DFT results

Formula; System; Method; Remark; Result
α-cristobalite SiO₂(101) slab bearing 4.9 single silanols (≡Si-OH) per square nanometer of surface; band of the umbrella of CH3 bonded to N (4 modes per cell) at the reacting site after the step O-H* + SiMe2(NMe2)2 → O-SiMe(NMe2)2* + CH4, computational cell 1.6 nm² in area; rev-vdW-DF2; "such values missed their lab check in r2SCAN+rVV10; the product may have lower forms"; intensity-weighted average harmonic wavenumber 1413 cm-1
neutral Si atom interacting with a neutral La atom in vacuum; lowest-lying state found, measured from the free-atom dissociation limit; scalar-relativistic MP2; not checked against measurements; "interaction energy at a separation of 1.2 Å 71.72 eV; interaction energy at a separation of 1.3 Å 48.13 eV; interaction energy at a separation of 1.4 Å 31.69 eV; interaction energy at a separation of 2 Å -0.458 eV; interaction energy at a separation of 2.2 Å -2.210 eV"